Calculations on monoclinic TiSeS4 (space group P2/m, #10) with PET-OMAD-S+D3(BJ) (machine-learned potential) (remark: doubtful: it relaxed to a cell whose proportions differ from the given one's by over 8%; without LO-TO splitting) yield a highest Γ-point phonon frequency of 368 cm^-1.
Calculations on stannite-type Cu2ZnSiS4 with PET-OMat-S (machine-learned potential) (remark: without LO-TO splitting) yield a highest Γ-point phonon frequency of 483 cm^-1.
Calculations on tetragonal WMn2Zn (space group P4/mmm, #123) with PET-OMat-S (machine-learned potential) (remark: without LO-TO splitting) yield a highest Γ-point phonon frequency of 236 cm^-1.
Calculations on Sm2Au2In (space group Cmmm) with MACE-MPA-0 (machine-learned potential) (remark: without LO-TO splitting) yield a highest Γ-point phonon frequency of 132 cm^-1.
Calculations on rhombohedral SrLa2SnO6 (space group R-3, #148) with PBEsol (remark: without LO-TO splitting) yield a highest Γ-point phonon frequency of 604 cm^-1.
Calculations on hexagonal PbZnSSe (space group P6_3mc, #186) with BEEF-vdW (remark: without LO-TO splitting) yield a highest Γ-point phonon frequency of 283 cm^-1.
Calculations on beta-GeS2 with LDA (remark: without LO-TO splitting) yield a highest Γ-point phonon frequency of 451 cm^-1.
Calculations on Sc4Co2NiZn (space group R-3m) with MACE-MPA-0 (machine-learned potential) (remark: without LO-TO splitting) yield a highest Γ-point phonon frequency of 216 cm^-1.
With PBEsol, we obtain for tetragonal Sc4ZrAg5 (space group P4/mmm, #123) (remark: without LO-TO splitting) a highest Γ-point phonon frequency of 218 cm^-1.
Calculations on monoclinic Cu3AgCd2Si2Se8 (space group C2, #5) with PET-OMAD-S (machine-learned potential) (remark: without LO-TO splitting) yield a highest Γ-point phonon frequency of 410 cm^-1.
With PET-OMAD-S (machine-learned potential), we obtain for HgCd4Se5 (space group I-4) (remark: without LO-TO splitting) a highest Γ-point phonon frequency of 189 cm^-1.
Calculations on orthorhombic Cd7Cu (space group Fmmm, #69) with PET-OMat-S (machine-learned potential) (remark: without LO-TO splitting) yield a highest Γ-point phonon frequency of 138 cm^-1.